DFT results

r²SCAN run on Lu6TcO12 (lutetium technetium oxide) [R-3, no. 148], (21-31) face (remark: perhaps lowered by a distortion) finished: surface energy σ = 0.99 J/m²
HSE06 run on Ca4SnTe5 (calcium tin telluride) [I4/mmm, no. 139] finished: calculated band gap = 1.01 eV
a learned potential, quasi-harmonic to first order, on a structure that the potential relaxed and DFT didn't run on AgAlO2 (silver aluminum oxide) [R-3m, no. 166] finished: αc (300 K, MLIP) = 4.0 ppm/K
Ziman's formula (on r2SCAN's electron-phonon coupling, with PBEsol's spin-orbit correction) run on TaN [P-62m], spin-orbit: if heavy finished: phonon-limited TCR at 300 K (r2SCAN, including any SOC correction) = 0.438 % per K
r²SCAN run on CrFeB4 (chromium iron boride) [Pmmn, no. 59], (100) face finished: vacuum work function = 4.58 eV
r²SCAN run on Ni2Be3Si (nickel beryllium silicide) [P3m1, no. 156], (01-12) face, spin-unpolarized finished: surface energy σ = 1.91 J/m²
r2SCAN+U run on Rb2V2WTeO12 [C2] finished: bulk modulus B = 91 GPa
r²SCAN run on Ca3In4O8 (calcium indium oxide) [I4/mmm, no. 139] finished: formation energy from the elements = -2.03 eV atom⁻¹